First-principles data

Crystal  Symmetry  Functional  Cell volume per atom [Å3/atom]
IrVNbTi  No. 216  MACE-MPA-0 (machine-learned potential)  15.2
Ti4Mg3CaO12  No. 6  MACE-MPA-0 (machine-learned potential)  10.6
Mo5V4  No. 12  r2SCAN  14.5
Sn2Ni  No. 62  PET-OMat-S (machine-learned potential)  20.6
ordered ZrSe0.5S0.5  No. 74  MACE-MPA-0 (machine-learned potential)  20.3
CdLi2SiSe3Te  No. 8  MACE-MPA-0 (machine-learned potential)  26.2
InNiRhMg  No. 216  r²SCAN+rVV10  14.9
Zn3Cd3Te4Se2  No. 8  r2SCAN  29.7
Ni3Fe2Mn  No. 129  SevenNet-0 (machine-learned potential)  11.4
Ag3Cu  P-6m2  EAM (force field)  15.8
CoSc2P  No. 38  r²SCAN+rVV10  16.3
Hg3BeS4  No. 38  PET-OMat-S (machine-learned potential)  23.3